DFT results

According to r2SCAN on r2SCAN+rVV10 geometries, magnesium substituting for gallium at the 180-degree domain wall on (10-10) in wurtzite GaN (the zigzag inversion boundary IDB*, charge -1, one defect per 197 Å² of wall, wall moving held flat) (remark: not checked against measurements; uncorrected for its images' field, which can attract the wall) has an activation energy for the domain wall to step through the defect (easier direction) of 6.409 eV, a harder-direction activation barrier for a domain-wall step across the defect of 6.597 eV, an overall migration barrier of the domain wall past the defect in the easier direction of 6.743 eV and a highest overall energy barrier for domain-wall motion past the defect in the harder direction of 6.743 eV.
At the r²SCAN level, Zr on Ni's site at the antiphase boundary on (112) in NiAl (space group Pm-3m) (with a shift of 1/2[11-1]) (remark: not checked against measurements; the reference site may not be converged; may be too low, as whole planes slid) shows a segregation energy at the site closest to the fault plane (negative = bound) of -1.571 eV.